First-principles data

## alpha-titanium(II) oxide in C2/m, (100) slab, film thickness 16.7 Å
r²SCAN results
electronic DOS in a window of about ±0.2 eV centered on the Fermi energy: 0.499 states/eV per atom

## Bi2Sb4Te9 in C2/m, 2D sheet, 2 monolayers
LDA results
EA: 4.39 eV